Computed values

Formula; Symmetry; Case; Method; Remark; Result
amorphous In-Ga-Zn oxide (In:Ga:Zn = 3:1:2); -; O atom (bonded to 1 In, 1 Ga and 2 Zn at 1.93 to 2.25 Å), defect-free, quenched sample 6; r2SCAN meta-GGA; "such values missed their lab check; a learned potential made the glass"; "¹⁷O C_Q 1.57 MHz; asymmetry η_Q of the quadrupole coupling tensor 0.18"
gas-phase ion-pair formation e⁻ + SiH(NMe2)3 → Si(NMe2)3⁺ + H⁻ + e⁻; -; -; ωB97M-V//ωB97X-D3(BJ); not checked against measurements; thermochemical threshold at 0 K 8.07 eV
ScAl₇N₈; Cm; C atom occupying an Al lattice site, alloy with ordered site occupancy, 2a crystallographic site with 4 adjacent nitrogen atoms, 1.91 Å away on average; DD-RSH-CAM; -; "nearest-neighbor C-N distance (charge state -3) 1.29 Å; C displacement from the ideal lattice site, charge state -3 1.52 Å"
La–Si co-doped polar o-phase ZrO₂ (Pca2_1) with La on 6.25% and Si on 3.12% of cation sites, compensated by vacancies on 1.56% of O sites; -; zero pressure, one Zr₂₉La₂SiO₆₃ SQS; r2SCAN+rVV10; -; "cell volume divided by the number of cation sites 34.59 Å³; average anion off-centring along the polar direction, relative to the fluorite sites 0.223 Å"